compound	case	theory	remark	result
V_O defect in the interface region of a-SiO2 on a-InGaZnO4	1.3 Å into the amorphous InGaZnO4 from interface 1, total charge 0, reaction: the O vacancy + H2 → 2 H on its cations	r2SCAN	one path at one site in one model; not checked against measurements	forward reaction barrier 0.62 eV; E_a,rev 0.84 eV; reaction energy (negative = exothermic) -0.22 eV
an N dangling bond (backed by two Si) near the interface of nitrided SiO2 on Si(110)	0.3 Å into the amorphous SiO2 from interface 2, total charge +1, reaction: among the atoms of N-H + H on an anion, a step that breaks Si-Si, Si-H, Si-H and N-H and forms Si-N, Si-Si and H-H	r2SCAN	one path at one site in one model; a more direct path may be much lower; more than one step, with one saddle converged; a lower spin state wasn't relaxed; not checked against measurements	forward reaction barrier 1.59 eV; E_a,rev 1.41 eV
SiO2 on Si0.75Ge0.25(001) strained to Si	Si dangling bond (backed by two Si and one Ge, a model of the Pb1 centre) near the interface, 1.0 Å into the Si0.75Ge0.25 from interface 1, total charge 0, reaction: Si-H + H′2 → Si-H′ + HH′	r2SCAN	one path at one site in one model; the same calculation in HSE06 missed its lab check	forward reaction barrier 2.53 eV; E_a,rev 2.68 eV; reaction energy (negative = exothermic) -0.15 eV
a Si dangling bond (backed by three O) near the interface of SiO2 on the polar faces of 4H-SiC	4.6 Å into the amorphous SiO2 from interface 1, the Si face, (0001), of 4H-SiC against SiO2, total charge 0, reaction: Si• + HCl → Si-Cl + H	HSE06	one path at one site in one model; a higher saddle may be missing; not checked against measurements	forward reaction barrier 0.42 eV; E_a,rev 0.62 eV
regular Si-N bond near the interface of Si3N4 on the polar faces of GaN	1.1 Å into the amorphous Si3N4 from interface 2, the N face, (000-1), of GaN against Si3N4, total charge 0, reaction: Si-N + HF → Si-F + H-N	HISS	one path at one site in one model; the bonds that change differ from those named; may include a change elsewhere in the stack; not checked against measurements	forward reaction barrier 2.84 eV; E_a,rev 3.47 eV; reaction energy (negative = exothermic) -0.63 eV